DFT results

At the r2SCAN with HSE06's shift level, glassy IGTO (Sn:Ga:In = 48:32:20) (remark: a learned potential made the glass) shows an index of refraction at 633 nm of 2.037.
At the r2SCAN with HSE06's shift level, amorphous H30Si30N21C19 at 1.930 g/cm³ (remark: a learned potential made the glass; this method failed a lab check: refractive index) shows an index of refraction at 633 nm of 1.908.
At the r2SCAN with HSE06's shift level, glassy zinc indium aluminum oxide (Zn0.53In0.34Al0.13O1.235) (remark: a learned potential made the glass) shows an index of refraction at 633 nm of 2.037.
According to r2SCAN with HSE06's shift, glassy In-Hf-Ga-O (cation ratio In:Hf:Ga = 77:16:7) (remark: a learned potential made the glass) has an index of refraction at 633 nm of 2.082.
At the r2SCAN with HSE06's shift level, glassy tin gallium indium aluminum oxide (Sn0.41Ga0.27In0.18Al0.14O1.705) (remark: a learned potential made the glass) shows an index of refraction at 633 nm of 1.990.
At the r2SCAN with HSE06's shift level, glassy tin zinc silicon oxide (Sn0.55Zn0.25Si0.2O1.75) (remark: a learned potential made the glass) shows an index of refraction at 633 nm of 1.935.
According to r2SCAN with HSE06's shift, glassy tin aluminum indium gallium oxide (Sn0.34Al0.32In0.2Ga0.14O1.67) (remark: a learned potential made the glass) has an index of refraction at 633 nm of 1.940.
At the r2SCAN with HSE06's shift level, amorphous In44Sn29Hf22Zn5 oxide (remark: a learned potential made the glass) shows an index of refraction at 633 nm of 2.082.
According to r2SCAN with HSE06's shift, glassy ITO (In:Sn = 50:50) (remark: a learned potential made the glass) has an index of refraction at 633 nm of 2.126.
At the r2SCAN with HSE06's shift level, glassy IGTO (Sn:In:Ga = 45:39:16) (remark: a learned potential made the glass) shows an index of refraction at 633 nm of 2.060.
According to r2SCAN with HSE06's shift, glassy IGO (Ga:In = 64:36) (remark: a learned potential made the glass) has an index of refraction at 633 nm of 1.970.
At the r2SCAN with HSE06's shift level, glassy SiN0.562 (mass density 2.362 g cm⁻³) (remark: a learned potential made the glass; this method failed a lab check: refractive index) shows an index of refraction at 633 nm of 3.153.
According to r2SCAN with HSE06's shift, glassy zinc gallium tin oxide (Zn0.62Ga0.28Sn0.1O1.24) (remark: a learned potential made the glass) has an index of refraction at 633 nm of 2.007.
At the r2SCAN with HSE06's shift level, glassy ITZO (In:Zn:Sn = 51:29:20) (remark: a learned potential made the glass) shows an index of refraction at 633 nm of 2.113.
According to r2SCAN with HSE06's shift, glassy tin indium gallium zinc oxide (Sn0.39In0.24Ga0.21Zn0.16O1.615) (remark: a learned potential made the glass) has an index of refraction at 633 nm of 2.049.
At the r2SCAN with HSE06's shift level, amorphous In60Zn32Sn8 oxide (remark: a learned potential made the glass) shows an index of refraction at 633 nm of 2.151.